First-principles data

1. RbNaLi2O2 in No. 31: PBEsol+D3(BJ) (remark: doubtful: it includes the strain energy of another functional's geometry) excess enthalpy over a mechanical mixture of Pnma RbLiO and Pnma NaLiO 93.53 meV per atom